DFT results

formula & space group & system & theory & remark & result \\
\hline
ordered Hf$_{0.5}$Zr$_{0.5}$O$_{2}$ & Pc & F$_\text{O}$ (site 4 of 4), 1 out of 16 & SevenNet-l3i5 (machine-learned potential) & - & substitutional energy 0.48 eV \\
GaBP2 & R3m & (11-20) surface, 3.5 Å film & PET-OMat-S (machine-learned potential) & - & surface energy per unit area 0.46 J m⁻² \\
Ga$_{2}$AlAs$_{3}$ & P2$_{1}$ & Al$_\text{As}$[0] (next to 1 Al and 3 Ga), 24-site supercell & DFT-PBEsol & doubtful: the moment doesn't fit the electron count, so bands are partly filled on this k-mesh & net spin magnetisation per cell 0.767 Bohr magnetons; largest atomic spin magnetic moment 0.071 Bohr magnetons \\
ordered Ge$_{0.375}$Si$_{0.625}$ & P3m1 & Va$_\text{Ge}$[0] (site 2 of 3), 32-site supercell & revPBE & - & calculated E$_{gap}$ (HOMO-LUMO) 0.000 eV \\